DFT results

Q: What does DFT (PBEsol) give for a nanosheet of AlBN₂?
A: The ionization energy is 5.3 eV.

Task: estimate the DFT (r2SCAN) result for a neutral N vacancy (next to 3 Hf and 3 Ti) in HfTi₂N₃ [P3̄m1, trigonal] (simulation box of 24 atoms).
Answer: near-Fermi-level density of states (DOS, window half-width ≈ 0.4 eV) 0.400 states/eV per atom

Task: estimate the DFT (PBE) result for the Cu₂Al₃(0001) surface [P3̄m1, trigonal] (10.1 Å thick layer) (remark: doubtful: the k-mesh, or the interpolation on it, may be too coarse).
Answer: near-Fermi-level density of states (DOS, window half-width ≈ 0.2 eV) 0.429 states/eV per atom

Task: estimate the DFT (PBEsol) result for the Cd₂Sn₃O₈(100) surface [C2/m, monoclinic] (10.6 Å thick layer).
Answer: ionization energy 6.3 eV

Task: estimate the DFT (r2SCAN) result for Ta substituting for Hf in D023 HfAl3 [I4/mmm] (10% Ta).
Answer: near-Fermi-level density of states (DOS, window half-width ≈ 0.4 eV) 0.267 states/eV per atom

Q: What does hybrid DFT (HSE06) give for In3GaSbN3 [Pm]?
A: The theoretical band gap Eg is 0.0 eV.

Task: estimate the PET-OMat-S (machine-learned potential) result for a substitutional P impurity at the S site in Hf₂CS [R3̄m, rhombohedral] (substituted fraction x = 1/7).
Answer: substitutional energy 0.6 eV

Task: estimate the DFT (r2SCAN) result for a substitutional Fe impurity at the Hf site in ordered Ba₀.₅Sr₀.₅HfO₃ [Cmmm, orthorhombic] (25% Fe-doped).
Answer: M_tot per cell 4 μB and largest on-site spin moment 3.377 μB